Simulation summary

crystal & system & functional & remark & diffusion barrier at -1.5% volume change under isotropic (hydrostatic) strain [eV] & diffusion barrier at +1.5% volume change under isotropic (hydrostatic) strain [eV] & migration energy at -2% biaxial strain in the (001) plane for the most favorable orientation [eV] & migration energy at +2% biaxial strain in the (001) plane for the most favorable orientation [eV] & activation energy for migration in the most favorable orientation, uniaxially stressed along [110] to -1% strain [eV] & activation energy for migration in the most favorable orientation, uniaxially stressed along [110] to +1% strain [eV] \\
\hline
MgO (magnesium oxide) & O-vacancy-assisted migration of O-site S, path: the lowest for long-range travel, charge +2 & DFT-r2SCAN & not checked against measurements & 2.591 & 2.390 & 2.675 & 2.309 & 2.486 & 2.379 \\
zinc-blende ZnS & Be$_\text{i}$ migration, path: the lowest for long-range travel, charge +2 & DFT-r2SCAN & not checked against measurements & 1.304 & 1.286 & 1.267 & 1.257 & 1.277 & 1.268 \\